{"formula": "Pt2CuZn6", "sg": "C2/m", "xc": "r2SCAN meta-GGA", "width of hyperbolic range [eV]": 0.00, "mean interband ε2 from 800 to 2500 nm": 39}
{"formula": "Ca2Rh3Si", "sg": "P63/mmc", "xc": "r2SCAN meta-GGA", "width of hyperbolic range [eV]": 0.00, "mean interband ε2 from 800 to 2500 nm": 43}
{"formula": "monoclinic La6P3SeS2", "sg": "C2/m, no. 12", "xc": "r²SCAN+rVV10", "width of hyperbolic range [eV]": 0.00, "mean interband ε2 from 800 to 2500 nm": 1.1}
{"formula": "tetragonal Ag3Mg5", "sg": "I4/mcm, no. 140", "xc": "r2SCAN meta-GGA", "width of hyperbolic range [eV]": 0.00, "mean interband ε2 from 800 to 2500 nm": 77}
{"formula": "BiP", "sg": "C2/m", "xc": "r²SCAN+rVV10", "width of hyperbolic range [eV]": 1.22, "mean interband ε2 from 800 to 2500 nm": 16}
{"formula": "BaZnGa", "sg": "Cmce", "xc": "r2SCAN meta-GGA", "width of hyperbolic range [eV]": 0.00, "mean interband ε2 from 800 to 2500 nm": 28}
{"formula": "orthorhombic NbTaTi2", "sg": "Cmcm, no. 63", "xc": "r2SCAN meta-GGA", "width of hyperbolic range [eV]": 0.00, "mean interband ε2 from 800 to 2500 nm": 35}
{"formula": "tetragonal SnGaIn2", "sg": "P4/mmm, no. 123", "xc": "r2SCAN meta-GGA", "width of hyperbolic range [eV]": 0.00, "mean interband ε2 from 800 to 2500 nm": 54}
{"formula": "monoclinic PdRh3B2", "sg": "C2/m, no. 12", "xc": "r2SCAN meta-GGA", "width of hyperbolic range [eV]": 0.00, "mean interband ε2 from 800 to 2500 nm": 47}
{"formula": "AuZn2", "sg": "Cmcm", "xc": "r2SCAN meta-GGA", "width of hyperbolic range [eV]": 0.00, "mean interband ε2 from 800 to 2500 nm": 31}
{"formula": "tetragonal In4Zn3MgCa2", "sg": "P-4m2, no. 115", "xc": "r2SCAN meta-GGA", "width of hyperbolic range [eV]": 0.00, "mean interband ε2 from 800 to 2500 nm": 22}
{"formula": "tetragonal In3AgSr", "sg": "I4mm, no. 107", "xc": "r2SCAN meta-GGA", "width of hyperbolic range [eV]": 0.00, "mean interband ε2 from 800 to 2500 nm": 23}
{"formula": "trigonal Ti2InSr3O9", "sg": "P-3m1, no. 164", "xc": "r2SCAN meta-GGA", "width of hyperbolic range [eV]": 0.00, "mean interband ε2 from 800 to 2500 nm": 1.2}
{"formula": "Y3Mg2Ir3Zn", "sg": "Amm2", "xc": "r2SCAN meta-GGA", "width of hyperbolic range [eV]": 0.00, "mean interband ε2 from 800 to 2500 nm": 37}
{"formula": "monoclinic Ga2Ag4Y3", "sg": "C2/m, no. 12", "xc": "r2SCAN meta-GGA", "width of hyperbolic range [eV]": 0.00, "mean interband ε2 from 800 to 2500 nm": 40}
{"formula": "tetragonal Ag2CaGe2", "sg": "P4/nmm, no. 129", "xc": "r2SCAN meta-GGA", "width of hyperbolic range [eV]": 0.00, "mean interband ε2 from 800 to 2500 nm": 37}
{"formula": "SrCaPd2As2", "sg": "P-3m1", "xc": "r2SCAN meta-GGA", "width of hyperbolic range [eV]": 0.67, "mean interband ε2 from 800 to 2500 nm": 8.4}
{"formula": "monoclinic GaPd2La2", "sg": "C2/m, no. 12", "xc": "r2SCAN meta-GGA", "width of hyperbolic range [eV]": 0.00, "mean interband ε2 from 800 to 2500 nm": 46}
{"formula": "tetragonal Bi2InPd7", "sg": "I4/mmm, no. 139", "xc": "r2SCAN meta-GGA", "width of hyperbolic range [eV]": 0.00, "mean interband ε2 from 800 to 2500 nm": 48}
{"formula": "orthorhombic InCu3La4", "sg": "Pmm2, no. 25", "xc": "r2SCAN meta-GGA", "width of hyperbolic range [eV]": 0.00, "mean interband ε2 from 800 to 2500 nm": 41}
{"formula": "ScZr3C4", "sg": "P2/c", "xc": "r2SCAN meta-GGA", "width of hyperbolic range [eV]": 0.00, "mean interband ε2 from 800 to 2500 nm": 22}
{"formula": "tetragonal Sn2AgPdLa", "sg": "P4/nmm, no. 129", "xc": "r2SCAN meta-GGA", "width of hyperbolic range [eV]": 0.00, "mean interband ε2 from 800 to 2500 nm": 23}
{"formula": "trigonal RuLa2Sr", "sg": "P-3m1, no. 164", "xc": "r2SCAN meta-GGA", "width of hyperbolic range [eV]": 0.00, "mean interband ε2 from 800 to 2500 nm": 27}
{"formula": "orthorhombic Pd2Sr2Ba", "sg": "Cmc2_1, no. 36", "xc": "r²SCAN+rVV10", "width of hyperbolic range [eV]": 0.00, "mean interband ε2 from 800 to 2500 nm": 28}
{"formula": "tetragonal MoWTa2", "sg": "P4/mmm, no. 123", "xc": "r2SCAN meta-GGA", "width of hyperbolic range [eV]": 0.00, "mean interband ε2 from 800 to 2500 nm": 27}
{"formula": "IrPtZnGa", "sg": "Pmmm", "xc": "r2SCAN meta-GGA", "width of hyperbolic range [eV]": 0.00, "mean interband ε2 from 800 to 2500 nm": 23}
{"formula": "tetragonal GaMn", "sg": "I4_1/amd, no. 141", "xc": "r2SCAN meta-GGA", "width of hyperbolic range [eV]": 0.00, "mean interband ε2 from 800 to 2500 nm": 26}
{"formula": "tetragonal Bi2AuPr", "sg": "P4/nmm, no. 129", "xc": "r²SCAN+rVV10", "width of hyperbolic range [eV]": 0.00, "mean interband ε2 from 800 to 2500 nm": 30}
{"formula": "orthorhombic AlZnMg2", "sg": "Pmmm, no. 47", "xc": "r2SCAN meta-GGA", "width of hyperbolic range [eV]": 0.00, "mean interband ε2 from 800 to 2500 nm": 47}
{"formula": "hexagonal Zn3Au2IrY3", "sg": "P-62m, no. 189", "xc": "r2SCAN meta-GGA", "width of hyperbolic range [eV]": 0.00, "mean interband ε2 from 800 to 2500 nm": 42}
{"formula": "orthorhombic Cu2Ca", "sg": "Imma, no. 74", "xc": "r2SCAN meta-GGA", "width of hyperbolic range [eV]": 0.00, "mean interband ε2 from 800 to 2500 nm": 31}
{"formula": "rhombohedral Au4MgY2La", "sg": "R-3m, no. 166", "xc": "r2SCAN meta-GGA", "width of hyperbolic range [eV]": 0.00, "mean interband ε2 from 800 to 2500 nm": 49}